PBEsol ΔSCF on r²SCAN+rVV10 geometries run on hydroxylated monoclinic HfO2(-111) surface (2.3 terminal OH/nm², 2.3 bridging OH/nm²), surface Hf atom (bonded to 6 O, and to Cl of the adsorbate; 1.9 Å below the adsorbate-free surface's top heavy atom; one of 2 alike) beside the adsorbed product of the step O-MoCl4* + H2O → O-MoCl3(OH)* + HCl (earlier: MoCl5 binds at O-H and loses Cl as HCl), at a coverage of 0.76/nm² (remark: its lab check passed, but had no case like this; the product may have lower forms; less sure for a transition metal in a compound) finished: Hf 4f7/2 binding energy shift relative to the substrate peak = 0.08 eV
r²SCAN ΔSCF on r²SCAN+rVV10 geometries run on β-Si3N4(0001) slab with 6.0 F and 6.0 NH per nm² on its surface, Hf atom (bonded to 4 Br, and to F of the surface) of intact adsorbed HfBr4, at a coverage of 0.67/nm² (remark: not checked against measurements; less sure for a transition metal in a compound) finished: Hf 4f7/2 BE shift from Hf with 4 bonded Br neighbors in HfBr4 vapor = -1.01 eV, Hf 4f7/2 CLS in the initial-state approximation, relative to Hf bonded to 4 Br in an isolated HfBr4 molecule = -0.19 eV, Hf 4f7/2 core-level shift minus its initial-state part, relative to Hf bonded to 4 Br in gas-phase HfBr4 = -0.82 eV
r²SCAN ΔSCF on r²SCAN+rVV10 geometries run on α-cristobalite SiO2(101) with 2.4 OSiMe3 and 2.4 OH per nm², Hf atom (in a molecule with no bond to the surface; bonded to 4 N) of intact adsorbed Hf(NEtMe)4, coverage 0.61 per nm² (remark: not checked against measurements; one of several forms of this termination; less sure for a transition metal in a compound) finished: ΔEB(Hf 4f7/2) relative to Hf with 4 N nearest neighbors in gas-phase Hf(NEtMe)4 = -0.60 eV, initial-state Hf 4f7/2 binding-energy shift with respect to Hf bonded to 4 N in the gas-phase Hf(NEtMe)4 molecule = -0.05 eV, hafnium 4f7/2 core-level shift, final-state component, relative to Hf bonded to 4 N in gaseous TEMAH = -0.55 eV